Simulation summary

Compound & Symmetry & Case & Functional & Electronic DOS in a window of about ±0.4 eV centered on the Fermi energy [states/eV per atom] \\
\hline
SrPt$_6$Ga$_4$ & #187 & neutral carbon interstitial, calculated in a cell of 33 atoms & r²SCAN+SOC & 0.359 \\